RPBE run on rock-salt vanadium carbide, (001) plane strained biaxially by +1.6% finished: N(E) within ~0.2 eV of EF = 0.610 states/eV per atom, avg. Fermi velocity vF = 4.385 10⁵ m/s, strain energy per atom = 9.268 meV/atom, mean biaxial stress (tension positive) = 9.853 GPa